tetragonal Ta3W2Mo (P4/mmm, #123); MACE-MPA-0 (machine-learned potential); enthalpy of formation: -0.1 eV atom⁻¹
Ti2Sn (I4/mmm); DFT (LDA); enthalpy of formation: -0.4 eV atom⁻¹
In8Bi4SeS3 (C222); DFT-r2SCAN; enthalpy of formation: -0.3 eV atom⁻¹
Fe6In2B (P-62m); DFT (LDA); enthalpy of formation: 0.1 eV atom⁻¹
hexagonal Ba2PdCuP2 (P-6m2, #187); SevenNet-0 (machine-learned potential); enthalpy of formation: -0.9 eV atom⁻¹
hexagonal ScPtGa (P-62m, #189); DFT-r2SCAN; enthalpy of formation: -1.2 eV atom⁻¹
orthorhombic In2SnGeGa2Te6 (Amm2, #38); DFT-HSE06; enthalpy of formation: -0.2 eV atom⁻¹
tetragonal Zr3TiNb2Sb2 (I4mm, #107); r2SCAN+SOC; enthalpy of formation: -0.4 eV atom⁻¹